## Mg-doped monoclinic HfO$_2$ (P21/c) with Mg on 3.12% of cation sites and charge-compensating vacancies on 1.56% of O sites, lattice-matched to the polar phase's (001) plane under 0% biaxial strain, own minimum-energy orientation, cation disorder from a single Hf$_{31}$MgO$_{63}$ SQS
DFT (LDA) results
remark: not checked against measurements
minimum pseudocubic lattice parameter: 4.975 Å
intermediate pseudocubic lattice parameter: 5.174 Å
longest pseudocubic lattice parameter: 5.213 Å

## bare Ru(0001) slab, reaction Ta(NMe2)5 → Ta(NMe2)4* + NMe2* (Ta(NMe2)5 = pentakis(dimethylamido)tantalum) at a full inhibitor layer of (dimethylamino)trimethylsilane (bound by SiMe3(NMe2) → SiC5H14N* + ½ H2; 1.9 per nm²), 1.57 nm² supercell
r²SCAN+rVV10 results
remark: not checked against measurements; the inhibitors move aside, over an unknown barrier
ΔE$_{TS}$ (vs. separated reactants): 1.92 eV
reaction barrier from the adsorbed state: 2.56 eV
shift of the transition-state energy by the inhibitor, inhibited less uninhibited surface, each at its best site: 4.24 eV

## CH$_2$CH* on mixed Ru/Si-terminated RuSi(110) (CsCl structure)
rev-vdW-DF2 results
net Bader charge of the adsorbate: -0.93 e
work-function difference between the surface with and without the adsorbate, one adsorbate per 0.97 nm²: -0.39 eV
upper end of the adsorbate's harmonic vibrational spectrum: 3092 cm-1

## reaction of [Ge(H$_2$PO$_4$)(OH)$_3$(H$_2$O)] with H$_3$PO$_4$ in water to give [Ge(H$_2$PO$_4$)$_2$(OH)$_2$(H$_2$O)] and H$_2$O, ligand, in any protonation state: phosphate
PBE0-D3(BJ)/SMD//B3LYP-D4 with no outer waters results
remark: not checked against measurements, and ωB97M-V/SMD's mean absolute error on binding constants is 8.1 log units
common logarithm of the reaction equilibrium constant at 25 °C: 1.4